Simulation summary

The (101) surface of Zr5Fe4Rh (space group P4/mmm) (6.2 Å film) was studied in LDA, where its work function equals 3.44 eV.
Within vdW-DF3-opt2, the (1 0 1) Al1 Ru4 Ti5 surface (space group P4/mmm) (12.0 Å thin film) is found to have a work function of 4.06 eV.
A (100) thin film of Bi1 Ca2 Pd2 (~8 Å thick, indexed on the ordered crystal's axes) was studied in MS1, where its work function equals 2.75 eV.
Within PBEsol, the (110) surface of Co4PtNi4 (space group I4/mmm) (21.2 Å film) is found to have a work function of 4.98 eV.
the (0 0 1) Ca2 In3 Pd2 surface (space group C2/m) (13.6 Å thin film) was studied in r2SCAN+D3(BJ)-ATM, where its work function equals 3.98 eV.
the (0 0 1) orthorhombic CV2 surface (10.0 Å thin film) was studied in r2SCAN+D3(BJ), where its work function equals 3.28 eV.
A (100) thin film of Al2 Au2 Sr1 (~9 Å thick, indexed on the ordered crystal's axes) was studied in r2SCAN, where its work function equals 3.78 eV.
the (1 1 0) Co2 Fe1 Ni1 surface (space group P4mm) (3.5 Å thin film) was studied in r2SCAN, where its work function equals 4.53 eV.
Within r2SCAN, a (110) thin film of Mn1 Nb1 Ru1 Ti1 (around 9 angstroms thick, outermost manganese swapped out for cobalt) is found to have a work function of 4.53 eV.
the (10-10) In2 Mg1 Rh3 surface (space group P-3m1) (3.9 Å thin film) was studied in HSE06, where its work function equals 4.41 eV.
the (1 1 0) Cu1 Mg1 Pd1 Zr1 surface (space group F-43m) (6.8 Å thin film) was studied in LDA, where its work function equals 3.98 eV.
Within r2SCAN+rVV10, the (1 1 0) Al2 In1 Ir3 surface (space group P4/mmm) (10.5 Å thin film) is found to have a work function of 5.02 eV.
the (11-20) B4 Ca1 Nb1 surface (space group P6/mmm) (6.2 Å thin film) was studied in r2SCAN+D3(BJ), where its work function equals 3.59 eV.
Within BEEF-vdW, a (110) thin film of Sn1 Ti2 V1 (~12 Å thick, indexed on the ordered crystal's axes, outermost Sn replaced by Ge) (remark: doubtful: the cells may be in different spin or electronic states, so their differences needn't come from the stated change) is found to have a work function of 4.31 eV.
A neutral oxygen monovacancy (3-fold site) in a sheet of Ag1 O3 Se1 (cell size N_atoms = 20) was studied in r2SCAN (remark: doubtful), where its work function equals 6.04 eV.
Within PBEsol, a (010) film of Sr3Al2Ge2 (about 7 Å thick) is found to have a work function of 3.31 eV.
the (0 0 1) Bi5 Se8 surface (space group F-43m) (17.9 Å thin film) was studied in LDA, where its work function equals 5.40 eV.
Within HSE12s+SOC, the (11-20) Ge2 Sn2 Sr1 surface (space group P-3m1) (9.6 Å thin film) is found to have a work function of 3.84 eV.
the (0 0 1) Pt2 Rh2 Ti3 surface (space group C2/m) (18.8 Å thin film) was studied in HSE06, where its work function equals 4.38 eV.
the (1 1 1) Ga6 La2 Ni1 surface (space group Fm-3m) (15.3 Å thin film) was studied in PBEsol, where its work function equals 3.96 eV.
Within HSE06, a (100) thin film of Ga2 Pt2 Zn1 (~14 Å thick, indexed on the ordered crystal's axes) is found to have a work function of 4.91 eV.
the (1 1 0) Co1 Cu1 In1 Sc1 surface (space group F-43m) (8.8 Å thin film) was studied in N12, where its work function equals 3.62 eV.
the (1 1 0) Ba2 Zn1 surface (space group I4/mmm) (11.5 Å thin film) was studied in PBEsol, where its work function equals 2.50 eV.
the (1 0 0) Ir1 Rh3 surface (space group I4/mmm) (9.5 Å thin film) was studied in r2SCAN+SOC, where its work function equals 5.22 eV.